compound, case, functional, remark, result
single In atom adsorbed at a close-packed step of Rh(100), -, transition-state theory on PBEsol, the same calculation in r2SCAN+rVV10 missed its lab check on barriers, edge-diffusion jump rate per path along the base of the step at 25 °C 500000 s⁻¹; edge-diffusion jump rate per path along the base of the step at 100 °C 1.1e+07 s⁻¹; edge-diffusion jump rate per path along the base of the step at 250 °C 3.9e+08 s⁻¹; edge-diffusion jump rate per path along the base of the step at 400 °C 2.8e+09 s⁻¹
Si₀.₅Ge₀.₅(100)-2×1 capped with one F per dimer atom, "etch step (*Ge)GeF3 → *GeF + GeF2(g) (GeF2 leaving; once the site has reacted with 2 F2), 1.22 nm² slab cell", transition-state theory on RPBE//r²SCAN+rVV10, r2SCAN+rVV10 missed its lab check on barriers; one random arrangement of the alloy; other bonds change too, "base-10 logarithm of the rate constant over the barrier, in s⁻¹, at 25 °C 0.2; base-10 logarithm of the rate constant over the barrier, in s⁻¹, at 250 °C 5.9; base-10 logarithm of the rate constant over the barrier, in s⁻¹, at 600 °C 9.0"
Ga-Zn-O in the amorphous phase (Ga:Zn at. ratio 2:1), "Zn atom (bonded to 4 O; 3.87 Å from the defect) at interstitial H (charge +1; as a hydroxyl; nearest metals Ga at 2.4 Å, Zn at 2.5 Å, Ga at 2.5 Å, Ga at 2.6 Å and Zn at 3.3 Å)", HSE06 on r²SCAN geometries, such values missed their lab check; a learned potential made the glass, electric quadrupole interaction constant C_Q(⁶⁷Zn) 18.4 MHz
amorphous In-Ga oxide (In:Ga = 1:2), "O atom (bonded to 3 Ga; 2.86 Å from the defect) at an O vacancy holding one H (charge -1; as H on metal; the missing O was bonded to 3 Ga; nearest metals Ga at 1.9 Å, Ga at 2.2 Å, Ga at 2.5 Å, Ga at 2.5 Å and Ga at 2.9 Å)", r²SCAN, "such values missed their lab check; a learned potential made the glass; metals trap two of the electrons, and in HSE06 such forms are almost never as stable as charge +1; includes a lasting rearrangement of the glass", NQCC C_Q for ¹⁷O 6.54 MHz; electric-field-gradient (EFG) asymmetry η 0.14